Calculated properties

Q: What does r2SCAN with semicore states give for an O atom (bonded to 1 In and 2 Ga at 1.83 to 2.17 Å) in In-Ga-O in the amorphous phase (In:Ga at. ratio 1:1) (defect-free, quenched sample 6) (remark: such values missed their lab check; a learned potential made the glass)?
A: The quadrupole coupling C_Q of ¹⁷O is 3.72 MHz.

Task: estimate the HSE06 on r2SCAN geometries result for an O atom (bonded to 2 In, 1 Ga and 1 Zn; 3.24 Å from the defect) at interstitial H (charge -1; as H on metal; nearest metals In at 1.8 Å, In at 1.9 Å, Ga at 2.9 Å, Ga at 3.0 Å and Ga at 3.1 Å) in non-crystalline In–Ga–Zn oxide with [In]:[Ga]:[Zn] = 3:2:1 (remark: such values missed their lab check; a learned potential made the glass; usually not the lowest form at this charge; includes a lasting rearrangement of the glass).
Answer: quadrupole coupling C_Q of ¹⁷O 1.25 MHz

Task: estimate the LAK on r2SCAN geometries result for an O atom (bonded to 1 In and 2 Ga; 2.63 Å from the defect) at interstitial H (charge -1; as a hydroxyl; nearest metals Zn at 2.3 Å, Zn at 2.5 Å, Ga at 2.6 Å, Ga at 2.6 Å and Zn at 2.7 Å) in non-crystalline In–Ga–Zn oxide with [In]:[Ga]:[Zn] = 1:3:6 (remark: such values missed their lab check; a learned potential made the glass; it may ionize in a larger cell; metals trap two of the electrons, and in HSE06 such forms are almost never as stable as charge +1).
Answer: quadrupole coupling C_Q of ¹⁷O 4.78 MHz

Task: estimate the r2SCAN meta-GGA result for an O atom (neighbours Ga at 1.86 Å (which has 3 O), Ga at 1.89 Å (4 O), Zn at 1.99 Å (4 O); H at 2.16 Å; 2.16 Å from the defect) at an O vacancy with one H 3.9 Å away (charge -1; as H on metal; the missing O was bonded to 3 Ga; the metals nearest to the vacant site are Ga at 1.3 Å, Ga at 1.5 Å, Zn at 1.8 Å, Zn at 3.2 Å and Zn at 3.3 Å) in Ga-Zn-O in the amorphous phase (Ga:Zn at. ratio 1:1) (remark: such values missed their lab check; a learned potential made the glass; metals trap two of the electrons).
Answer: quadrupole coupling C_Q of ¹⁷O 6.35 MHz and field-gradient asymmetry η 0.11

Task: estimate the HSE06 on r2SCAN geometries result for an O atom (bonded to 2 In and 2 Zn; 1.72 Å from the defect) at an O vacancy (charge +2; the missing O was bonded to 3 In and 1 Zn; nearest metals Zn at 1.3 Å, In at 2.3 Å, In at 2.4 Å, In at 2.9 Å and Zn at 3.2 Å) in In-Zn-O in the amorphous phase (In:Zn at. ratio 5:1) (remark: such values missed their lab check; a learned potential made the glass; includes a lasting rearrangement of the glass).
Answer: quadrupole coupling C_Q of ¹⁷O 2.51 MHz

Task: estimate the LAK on r2SCAN geometries result for an O atom (bonded to 1 In and 2 Ga; 2.54 Å from the defect) at an O vacancy holding one H (charge +1; as H on metal; the missing O was bonded to 1 In and 2 Ga; nearest metals Ga at 1.8 Å, Ga at 1.9 Å, In at 2.1 Å, Ga at 3.0 Å and Ga at 3.3 Å) in In-Ga-O in the amorphous phase (In:Ga at. ratio 1:2) (remark: such values missed their lab check; a learned potential made the glass).
Answer: quadrupole coupling C_Q of ¹⁷O 4.38 MHz

Q: What does r2SCAN with semicore states give for an O atom (bonded to 1 In and 2 Ga at 1.84 to 2.15 Å) in amorphous In-Ga oxide (In:Ga = 1:5) (defect-free, quenched sample 7) (remark: such values missed their lab check; a learned potential made the glass)?
A: The quadrupole coupling C_Q of ¹⁷O is 5.32 MHz.

Q: What does HSE06 on r2SCAN geometries give for an O atom (bonded to 3 In and 1 Zn; 2.72 Å from the defect) at interstitial H (charge -1; as H on metal; nearest metals In at 1.8 Å, In at 1.9 Å, Zn at 2.6 Å, In at 3.2 Å and Zn at 3.5 Å) in amorphous In-Zn oxide (In:Zn = 2:1) (remark: such values missed their lab check; a learned potential made the glass; usually not the lowest form at this charge)?
A: The quadrupole coupling C_Q of ¹⁷O is 4.41 MHz.

Q: What does r2SCAN with semicore states give for an O atom (bonded to 3 In at 2.02 to 2.18 Å) in non-crystalline In–Ga–Zn oxide with [In]:[Ga]:[Zn] = 3:1:1 (defect-free, quenched sample 5) (remark: such values missed their lab check; a learned potential made the glass)?
A: The quadrupole coupling C_Q of ¹⁷O is 2.98 MHz.

Task: estimate the r2SCAN meta-GGA result for an O atom (bonded to 3 Ga; 3.20 Å from the defect) at an O vacancy with one H 2.4 Å away (charge -1; as H on metal; the missing O was bonded to 2 Ga and 1 Zn; the metals nearest to the vacant site are Ga at 1.5 Å, Zn at 1.7 Å, Ga at 2.1 Å, Ga at 2.6 Å and Ga at 2.9 Å) in Ga-Zn-O in the amorphous phase (Ga:Zn at. ratio 5:1) (remark: such values missed their lab check; a learned potential made the glass; metals trap two of the electrons; the sign means little, as η is near 1).
Answer: quadrupole coupling C_Q of ¹⁷O 4.50 MHz and field-gradient asymmetry η 0.98

Q: What does r2SCAN meta-GGA give for an O atom (bonded to 3 In and 1 Zn; 3.55 Å from the defect) at an O vacancy (charge +2; the missing O was bonded to 2 In and 1 Ga; nearest metals In at 2.0 Å, Ga at 2.1 Å, In at 2.7 Å, Zn at 3.1 Å and Ga at 3.1 Å) in non-crystalline In–Ga–Zn oxide with [In]:[Ga]:[Zn] = 4:1:1 (remark: such values missed their lab check; a learned potential made the glass)?
A: The quadrupole coupling C_Q of ¹⁷O is -2.99 MHz and the field-gradient asymmetry η is 0.68.

Task: estimate the r2SCAN meta-GGA result for an O atom (neighbours Ga at 1.97 Å (which has 4 O), In at 2.17 Å (5 O), In at 2.22 Å (6 O), In at 2.24 Å (5 O); 2.65 Å from the defect) at an O vacancy (charge 0; the missing O was bonded to 4 In; nearest metals In at 1.8 Å, In at 1.9 Å, In at 2.4 Å, In at 2.5 Å and Ga at 3.5 Å) in amorphous In-Ga oxide (In:Ga = 2:1) (remark: such values missed their lab check; a learned potential made the glass).
Answer: quadrupole coupling C_Q of ¹⁷O 1.68 MHz and field-gradient asymmetry η 0.45

Task: estimate the LAK on r2SCAN geometries result for an O atom (bonded to 3 Ga; 3.33 Å from the defect) at interstitial H (charge -1; as a hydroxyl; nearest metals Ga at 2.4 Å, Ga at 2.6 Å, Ga at 3.0 Å, Ga at 3.4 Å and Ga at 3.4 Å) in a-Ga2O3 (remark: such values missed their lab check; a learned potential made the glass; metals trap two of the electrons; includes a lasting rearrangement of the glass).
Answer: quadrupole coupling C_Q of ¹⁷O 3.84 MHz

Q: What does r2SCAN with semicore states give for an O atom (bonded to 1 In and 4 Zn at 2.02 to 2.28 Å) in amorphous In-Zn oxide (In:Zn = 1:5) (defect-free, quenched sample 5) (remark: such values missed their lab check; a learned potential made the glass; the sign means little, as η is near 1)?
A: The quadrupole coupling C_Q of ¹⁷O is -1.54 MHz.

Task: estimate the r2SCAN meta-GGA result for an O atom (bonded to 3 In and 1 Zn; 3.12 Å from the defect) at an O vacancy holding two H (charge +2; as one H on metal and a hydroxyl; the missing O was bonded to 4 Zn; nearest metals Zn at 1.9 Å, Zn at 1.9 Å, Zn at 2.0 Å, Zn at 2.0 Å and Ga at 3.6 Å) in non-crystalline In–Ga–Zn oxide with [In]:[Ga]:[Zn] = 5:1:6 (remark: such values missed their lab check; a learned potential made the glass; the sign means little, as η is near 1).
Answer: quadrupole coupling C_Q of ¹⁷O 1.99 MHz and field-gradient asymmetry η 0.96

Q: What does r2SCAN meta-GGA give for an O atom (bonded to 1 Ga and 2 Zn; 2.81 Å from the defect) at interstitial H (charge +1; as a hydroxyl; nearest metals Ga at 2.3 Å, Zn at 2.4 Å, Ga at 2.4 Å, Ga at 2.6 Å and Zn at 2.7 Å) in Ga-Zn-O in the amorphous phase (Ga:Zn at. ratio 1:2) (remark: such values missed their lab check; a learned potential made the glass)?
A: The quadrupole coupling C_Q of ¹⁷O is 4.71 MHz and the field-gradient asymmetry η is 0.38.

Task: estimate the r2SCAN with semicore states result for an O atom (bonded to 1 In and 3 Ga at 1.82 to 2.34 Å) in non-crystalline In–Ga–Zn oxide with [In]:[Ga]:[Zn] = 1:4:1 (defect-free, quenched sample 3) (remark: such values missed their lab check; a learned potential made the glass).
Answer: quadrupole coupling C_Q of ¹⁷O -3.65 MHz

Task: estimate the HSE06 on r2SCAN geometries result for an O atom (neighbours Ga at 1.82 Å (which has 4 O), Ga at 1.85 Å (4 O), In at 2.30 Å (4 O); 3.62 Å from the defect) at an O vacancy (charge 0; the missing O was bonded to 1 In and 3 Ga; nearest metals Ga at 1.4 Å, In at 2.0 Å, Ga at 2.3 Å, Ga at 2.6 Å and Ga at 3.5 Å) in non-crystalline In–Ga–Zn oxide with [In]:[Ga]:[Zn] = 1:2:1 (remark: such values missed their lab check; a learned potential made the glass).
Answer: quadrupole coupling C_Q of ¹⁷O 5.92 MHz and field-gradient asymmetry η 0.74

Task: estimate the r2SCAN meta-GGA result for an O atom (bonded to 2 Ga and 1 Zn; 2.65 Å from the defect) at an O vacancy holding two H (charge +2; as one H on metal and a hydroxyl; the missing O was bonded to 2 Ga and 2 Zn; nearest metals Ga at 1.9 Å, Zn at 1.9 Å, Ga at 2.4 Å, Zn at 2.5 Å and Zn at 3.3 Å) in amorphous Ga-Zn oxide (Ga:Zn = 2:1) (remark: such values missed their lab check; a learned potential made the glass).
Answer: quadrupole coupling C_Q of ¹⁷O 4.92 MHz and field-gradient asymmetry η 0.62

Task: estimate the LAK on r2SCAN geometries result for an O atom (bonded to 3 Zn; 3.91 Å from the defect) at an O vacancy holding one H (charge +1; as H on metal; the missing O was bonded to 1 Ga and 2 Zn; nearest metals Ga at 1.8 Å, Zn at 1.9 Å, Zn at 2.4 Å, Zn at 3.3 Å and Zn at 3.6 Å) in Ga-Zn-O in the amorphous phase (Ga:Zn at. ratio 1:5) (remark: such values missed their lab check; a learned potential made the glass).
Answer: quadrupole coupling C_Q of ¹⁷O 4.27 MHz

Q: What does r2SCAN meta-GGA give for an O atom (bonded to 1 In and 3 Zn; 3.04 Å from the defect) at an O vacancy with one H 3.0 Å away (charge -1; as H on metal; the missing O was bonded to 1 In and 3 Zn; the metals nearest to the vacant site are Zn at 1.4 Å, Zn at 1.5 Å, In at 2.1 Å, Zn at 2.5 Å and Zn at 3.2 Å) in amorphous In-Zn oxide (In:Zn = 1:3) (remark: such values missed their lab check; a learned potential made the glass; it may ionize in a larger cell; metals trap two of the electrons, and in HSE06 such forms are almost never as stable as charge +1)?
A: The quadrupole coupling C_Q of ¹⁷O is 4.28 MHz and the field-gradient asymmetry η is 0.72.

Q: What does HSE06 on r2SCAN geometries give for an O atom (bonded to 3 In; to 4 In without the defect; 1.90 Å from the defect) at an O vacancy (charge 0; the missing O was bonded to 3 In; nearest metals In at 1.9 Å, In at 2.0 Å, In at 2.3 Å, In at 2.5 Å and In at 3.4 Å) in amorphous In2O3 (remark: such values missed their lab check; a learned potential made the glass; it may ionize in a larger cell; includes a lasting rearrangement of the glass)?
A: The quadrupole coupling C_Q of ¹⁷O is 5.32 MHz.

Task: estimate the HSE06 on r2SCAN geometries result for an O atom (bonded to 3 In; 3.63 Å from the defect) at interstitial H (charge +1; as a hydroxyl; nearest metals In at 2.7 Å, In at 2.7 Å, In at 2.8 Å, In at 2.9 Å and In at 3.0 Å) in In-Ga-O in the amorphous phase (In:Ga at. ratio 3:1) (remark: such values missed their lab check; a learned potential made the glass; includes a lasting rearrangement of the glass).
Answer: quadrupole coupling C_Q of ¹⁷O 4.10 MHz

Task: estimate the LAK on r2SCAN geometries result for an O atom (bonded to 4 Zn; 3.06 Å from the defect) at an O vacancy holding one H (charge +1; as H on metal; the missing O was bonded to 4 Zn; nearest metals Zn at 1.8 Å, Zn at 1.8 Å, Zn at 2.0 Å, Zn at 2.4 Å and Zn at 3.1 Å) in In-Zn-O in the amorphous phase (In:Zn at. ratio 1:2) (remark: such values missed their lab check; a learned potential made the glass).
Answer: quadrupole coupling C_Q of ¹⁷O -2.41 MHz